Formula, Symmetry, Case, Method, Result
zirconium monocarbide (ZrC), "R3m, No. 160", -, PBE, lowest zone-center optical phonon frequency (negative if imaginary) 70.17 cm^-1
Ba₂ZrTiO₆, "Fm-3m, No. 225", -, PBE0, computed direct band gap 4.502 eV
Cd₃S₂Se, "P3m1, No. 156", (0001)-plane biaxial strain: -2%, PBE0@PBE, computed direct band gap 2.183 eV
HfNbGe₄, "F222, No. 22", (001)-plane biaxial strain: -3%, PBE, longest Ge bond length in the first coordination shell 3.391 Å; (001) out-of-plane strain 1.597 %